DFT results

(001)-oriented Cu2Co3 surface (space group Immm), 6.3 Å thick film / r2SCAN meta-GGA / DOS near EF (about ±0.2 eV): 0.689 states/eV per atom / spin polarisation of the electronic states near the Fermi level: -63.23 % / largest on-site spin moment: 1.899 Bohr magnetons
rammelsbergite (nickel diarsenide), (010)-oriented surface, 14.4 Å thick film / DFT (PBEsol) / DOS near EF (about ±0.2 eV): 0.443 states/eV per atom
nickel germanide, (100) slab, roughly 8 Å in thickness, outermost Ge sites occupied by Si / rVV10 / DOS near EF (about ±0.2 eV): 0.544 states/eV per atom
(11-20)-oriented FeMnTe2 surface (space group P-3m1), 6.2 Å thick film / DFT (PBE) / DOS near EF (about ±0.2 eV): 1.113 states/eV per atom / largest on-site spin moment: 3.638 Bohr magnetons
VSn2S3Se3 (space group Cm), sheet, 2 layers / PBE+D3(BJ) / DOS near EF (about ±0.2 eV): 0.339 states/eV per atom / spin polarisation of the electronic states near the Fermi level: 65.00 % / largest on-site spin moment: 1.079 Bohr magnetons
(001)-oriented MnP-type palladium monosilicide surface (space group Pnma), 15.2 Å thick film / DFT (PBEsol) / DOS near EF (about ±0.2 eV): 0.374 states/eV per atom
δ-TiH2 (space group Fm-3m), (110) surface, 10.9 Å film / DFT (PBEsol) / DOS near EF (about ±0.2 eV): 0.542 states/eV per atom
iron(II) sulfide (space group P4/nmm), free-standing 2D crystal, 2 ML / DFT (PBE) (remark: doubtful) / DOS near EF (about ±0.2 eV): 0.525 states/eV per atom
(010)-oriented MoW2Ta surface (space group Cmm2), 9.0 Å thick film / DFT (PBEsol) / DOS near EF (about ±0.2 eV): 0.700 states/eV per atom
(110)-oriented rocksalt aluminum arsenide surface (space group Fm-3m), 13.0 Å thick film / SCAN (remark: doubtful) / DOS near EF (about ±0.2 eV): 0.246 states/eV per atom
Cu2CeSiGe (space group I4mm) / r2SCAN meta-GGA (remark: doubtful) / DOS near EF (about ±0.2 eV): 0.381 states/eV per atom / spin polarisation of the electronic states near the Fermi level: 40.30 %
(0001)-oriented Rh3W surface (space group P63/mmc), 4.3 Å thick film / DFT-LDA / DOS near EF (about ±0.2 eV): 1.333 states/eV per atom